* SrCu2Se4 [I41/a]: optPBE-vdW heat of formation -0.6 eV per atom
* PdAu4Ag3 [No. 139], -1.2% (001) biaxial strain: EAM (force field) E_strained − E_unstrained 1.793 meV/atom, mean biaxial stress (tension positive) -1.501 GPa
* GeSb4Se7 [No. 164]: r2SCAN+rVV10 heat of formation -0.3 eV per atom
* Cr3Fe [No. 63], biaxially strained by -2.4% in the (001) plane, cell otherwise fixed: PET-OMat-S (machine-learned potential) E_strained − E_unstrained 19.64 meV/atom, mean biaxial stress (tension positive) -12.33 GPa
* Co4IrPtNi2Al8 [Fmm2]: DFT-LDA electronic density of states near the Fermi level (within about 0.4 eV) 0.581 states/eV per atom, maximum spin magnetic moment on a single atom 0.001 μ_B
* Zr2TaVGe2 [No. 71]: HSEsol+SOC calculated E_gap 0.0 eV
* InSiP [R3m]: hybrid DFT (HSE06) calculated minimum direct band gap 1.548 eV, hole effective mass m_h* harmonically averaged over directions 0.245 m_e
* Hf2MnPt9 [No. 123], antiferromagnetic order between adjacent (110) planes: hybrid DFT (HSE06) electronic density of states near the Fermi level (within about 0.4 eV) 0.383 states/eV per atom, maximum spin magnetic moment on a single atom 4.445 μ_B